First-principles data

ordered Sc0.5In0.5N (R-3m, #166)
functional: PBEsol
lowest zone-center optical phonon frequency (negative if imaginary): 133.1 cm⁻¹
average ε∞: 9.101
zero-frequency electronic refractive index (directional average): 3.017
signed birefringence (nε − nω): -0.090

antiperovskite Cr3GaN, +3% [111] uniaxial strain
functional: PBE
calculated bandgap energy: 0.00 eV

intermetallic Fe2PtNi (P2/m, #10)
functional: PET-OMat-S (machine-learned potential)
bulk modulus B: 165 GPa

zirconium titanium vanadium nitride (ZrTiVN3) (P3m1, #156)
functional: optB88-vdW
calculated bandgap energy: 0.00 eV

tin silicide (SnSi5) (C2/m, #12)
functional: PET-OMat-S (machine-learned potential)
formation energy: 0.10 eV/atom

lead zirconium tin oxide (Pb2ZrSnO6) (P4/mmm, #123)
functional: TPSS
remark: doubtful
mh* (harmonic average over directions): 1.613 m0

ordered Hf0.2Zr0.8O2 (R-3m, #166), pressure: 5 GPa
functional: r2SCAN
unit-cell parameter a: 3.572 angstrom
c: 43.75 angstrom
density: 7.247 g/cc
mean nearest-neighbor separation: 2.184 angstrom
shortest Zr nearest-neighbour distance: 2.188 angstrom
longest Zr bond length in the first coordination shell: 2.194 angstrom

molybdenum niobium nitride (MoNbN2) (P321, #150)
functional: PBEsol
formation energy: -0.89 eV/atom